Simulation summary

formula	space group	system	functional	remark	surface energy [J/m2]
SnZnCu<sub>2</sub>Se<sub>2</sub>S<sub>2</sub>	No. 42	(100) facet	r²SCAN+rVV10	-	0.6
Ca<sub>3</sub>GeN<sub>3</sub>	No. 148	(3-2-12) facet	r2SCAN meta-GGA	-	0.9
Ta4N5	I4/m	(001) surface	r2SCAN meta-GGA	-	1.5
Mn<sub>3</sub>SiC	No. 166	(01-12) facet	r2SCAN meta-GGA	perhaps lowered by a distortion	1.6